Calculated properties

1. Cu2Cr3TeS4 (space group P6/mmm): r2SCAN meta-GGA density ρ 3.74 g/cm^3, energy relative to competing phases 239 meV per atom, E_coh per atom 3.74 eV/atom, electronic density of states at the Fermi level N(E_F) 0.13 per eV per atom
2. In2CoCuSe5 (space group No. 1): r²SCAN+rVV10 density ρ 5.98 g/cm^3, energy relative to competing phases 36 meV per atom, E_coh per atom 3.60 eV/atom
3. HfZn2GeO6 (space group No. 14): r2SCAN meta-GGA density ρ 6.30 g/cm^3, energy relative to competing phases 55 meV per atom, E_coh per atom 5.34 eV/atom
4. NbSiO4 (space group No. 140): r2SCAN meta-GGA density ρ 5.45 g/cm^3, energy relative to competing phases 315 meV per atom, E_coh per atom 6.34 eV/atom, electronic density of states at the Fermi level N(E_F) 0.18 per eV per atom
5. TaMg3O5 (space group No. 51): r2SCAN meta-GGA density ρ 5.70 g/cm^3, energy relative to competing phases 110 meV per atom, E_coh per atom 5.91 eV/atom
6. Ga4BaO7 (space group No. 163): r2SCAN meta-GGA density ρ 5.72 g/cm^3, E_coh per atom 5.09 eV/atom
7. Ta2Te5 (space group Pmm2): r²SCAN+rVV10 density ρ 8.61 g/cm^3, energy relative to competing phases 30 meV per atom, E_coh per atom 4.52 eV/atom, electronic density of states at the Fermi level N(E_F) 0.43 per eV per atom
8. ScAg2YO4 (space group No. 166), NM calculation: r2SCAN meta-GGA density ρ 5.67 g/cm^3, E_coh per atom 5.60 eV/atom
9. W3Zn2O8 (space group No. 160), NM calculation: r2SCAN meta-GGA density ρ 9.02 g/cm^3, E_coh per atom 5.68 eV/atom
10. SrZnAl2S5 (space group C2/m): r2SCAN meta-GGA density ρ 2.83 g/cm^3, energy relative to competing phases 114 meV per atom, E_coh per atom 4.23 eV/atom
11. V3ZnO7 (space group No. 62): r²SCAN+U density ρ 4.09 g/cm^3, energy relative to competing phases 40 meV per atom
12. Ge3S5 (space group C2/c): r²SCAN+rVV10 density ρ 2.82 g/cm^3, energy relative to competing phases 87 meV per atom, E_coh per atom 3.73 eV/atom
13. Al6Ge (space group No. 21): r2SCAN meta-GGA density ρ 3.26 g/cm^3, energy relative to competing phases 28 meV per atom, E_coh per atom 3.60 eV/atom, electronic density of states at the Fermi level N(E_F) 0.33 per eV per atom
14. Ga5Cu2O2N (space group No. 9): r2SCAN meta-GGA density ρ 6.31 g/cm^3, energy relative to competing phases 59 meV per atom, E_coh per atom 4.07 eV/atom
15. Mn3ZnTe4 (space group No. 121): r²SCAN+rVV10 density ρ 5.09 g/cm^3, energy relative to competing phases 29 meV per atom, E_coh per atom 3.29 eV/atom
16. ScNiZn3Bi4 (space group P21/m): r²SCAN+rVV10 density ρ 9.11 g/cm^3, energy relative to competing phases 98 meV per atom, E_coh per atom 2.89 eV/atom, electronic density of states at the Fermi level N(E_F) 0.29 per eV per atom
17. Nb4GaCoTe4 (space group No. 72): r²SCAN+rVV10 density ρ 7.12 g/cm^3, energy relative to competing phases 69 meV per atom, E_coh per atom 4.96 eV/atom, electronic density of states at the Fermi level N(E_F) 0.22 per eV per atom
18. anatase HfO2 (space group I41/amd): r²SCAN+U density ρ 8.32 g/cm^3 [experiment: HfO2 (phase not stated): density = 10.2 g/cm³]
19. InPd3As3 (space group No. 7): r²SCAN+rVV10 density ρ 8.80 g/cm^3, energy relative to competing phases 71 meV per atom, E_coh per atom 3.97 eV/atom, electronic density of states at the Fermi level N(E_F) 0.29 per eV per atom
20. RbBH4 (space group No. 137): r2SCAN meta-GGA density ρ 2.01 g/cm^3, energy relative to competing phases -123 meV per atom, E_coh per atom 3.17 eV/atom [experiment: RbBH4 (cubic, Fm-3m): density = 1.92 g/cm³]
21. MnCrOF2 (space group P-1): r²SCAN+U density ρ 4.00 g/cm^3, energy relative to competing phases 252 meV per atom
22. Mo2Cu3O9 (space group No. 2): r²SCAN+U density ρ 4.66 g/cm^3, energy relative to competing phases 5 meV per atom
23. V2O5 (space group No. 62): r²SCAN+rVV10 density ρ 3.55 g/cm^3, energy relative to competing phases 24 meV per atom, E_coh per atom 5.92 eV/atom [experiment: V2O5 (Pmmn): cohesive energy = 5.6292 eV per atom (0 K); V2O5 (orthorhombic, Pmmn): density = 3.371 g/cm³ (293 K, calculated from X-ray cell)]
24. TiInN2 (space group No. 143): r2SCAN meta-GGA density ρ 6.33 g/cm^3, energy relative to competing phases 133 meV per atom, E_coh per atom 5.07 eV/atom, electronic density of states at the Fermi level N(E_F) 0.21 per eV per atom
25. IrY2O5 (space group No. 2): r2SCAN meta-GGA density ρ 7.09 g/cm^3, energy relative to competing phases 184 meV per atom, E_coh per atom 6.31 eV/atom
26. CaMn2GeN4 (space group Cmmm): r2SCAN meta-GGA density ρ 5.61 g/cm^3, energy relative to competing phases 180 meV per atom, E_coh per atom 4.46 eV/atom, electronic density of states at the Fermi level N(E_F) 0.14 per eV per atom
27. Ir4B (space group No. 166): r2SCAN meta-GGA density ρ 20.24 g/cm^3, energy relative to competing phases 183 meV per atom, E_coh per atom 6.88 eV/atom, electronic density of states at the Fermi level N(E_F) 0.91 per eV per atom
28. GaPO4 (space group No. 215): r2SCAN meta-GGA density ρ 4.64 g/cm^3, energy relative to competing phases 257 meV per atom, E_coh per atom 4.99 eV/atom [experiment: GaPO4 (α-quartz homeotype, P3121): density = 3.57 g/cm³ (single crystal, 298 K)]
29. Fe5CoGeP2 (space group Pm): r2SCAN meta-GGA density ρ 7.46 g/cm^3, energy relative to competing phases 58 meV per atom, E_coh per atom 4.52 eV/atom, electronic density of states at the Fermi level N(E_F) 0.66 per eV per atom
30. GeNb2MoO10 (space group No. 81): r²SCAN+rVV10 density ρ 4.70 g/cm^3, energy relative to competing phases 78 meV per atom, E_coh per atom 6.09 eV/atom
31. TiScSbO6 (space group No. 60): r²SCAN+rVV10 density ρ 5.16 g/cm^3, E_coh per atom 6.07 eV/atom
32. AuPd2Ni (space group No. 123): DFT (PBEsol) density ρ 13.68 g/cm^3, electronic density of states at the Fermi level N(E_F) 1.41 per eV per atom